## IrLa4RhSe2 (P2/m)
r2SCAN+rVV10 results
mean Bader basin volume (La): 22.4 Å³
mean Bader basin volume (Rh): 30.5 Å³
mean Bader basin volume (Ir): 32.2 Å³
mean Bader basin volume (Se): 33.4 Å³

## GePt2SiY (P4/nmm)
r²SCAN results
elastic constant (C11): 196 GPa
elastic constant (C12): 111 GPa
elastic constant (C13): 144 GPa
elastic constant (C33): 197 GPa
elastic constant (C44): 53.9 GPa
elastic constant (C66): 15.2 GPa

## Ba3Nb2O9Sc (P-3m1)
r²SCAN results
field gradient Vzz (Sc): -0.26 ×10²¹ V/m²
field gradient's asymmetry (Sc): 0.00
quadrupole coupling size (Sc): 1.37 MHz
highest NQR line (Sc): 0.295 MHz
field gradient Vzz (Nb): 0.18 ×10²¹ V/m²
field gradient's asymmetry (Nb): 0.00

## C44H24N4 (P-1)
r2SCAN+rVV10 results
mean Bader charge (C): 0.07 e
mean Bader charge (H): 0.07 e
mean Bader charge (N): -1.23 e